When kyawthuite (BiSbO4) is calculated with r2SCAN, the energy of the cheapest swap of two unlike atoms is 2.65 eV.
When MoPd23Sr8O32 (I-4m2) is calculated with r2SCAN, the formation energy is -1.3 eV per atom.